Calculations on interstitial H near the interface of SiO2 on the polar faces of 4H-SiC (model 3) (2.4 Å into the amorphous SiO2 from interface 2, the C face, (000-1), of 4H-SiC against SiO2, bonded to 1 O at charge +1, bonded to 1 O at charge -1) with TASK (remark: one site in one model; one charge is only metastable; includes a wider rearrangement of the stack; its rebonding leaves an atom further out short of a bond; involves a charge that breaks a bond of the interface's own; the H stays a proton, with its electrons on the stack's own atoms; its depth differs with its charge; the same calculation in HSE06 missed its lab check) yield an Et − Ev (+1/0), 4H-SiC of -0.33 eV.